- baddeleyite-type HfO$_2$, O-site vacancy paired with Ba incorporated on the Hf sublattice, charge -3, spin 1/2, on the O site with 3 Hf at a mean 2.08 Å, about C1 symmetry, nucleus: Ba with 7 O at 2.39 to 3.08 Å, part of the defect, 3.39 Å from the atom with the most spin: PBEsol on HSE06 geometries quadrupole coupling constant eQV_zz/h of ¹³⁷Ba -114 MHz, spin density integrated over the atom's Voronoi cell 0.033 electrons